Simulation summary

Compound; Symmetry; Functional; Result
skutterudite RuSb3; -; DFT-r2SCAN; E_f -0.1 eV/atom
Mo6RuAs; Pm-3; DFT-r2SCAN; total magnetic moment per atom 0.0 Bohr magnetons per atom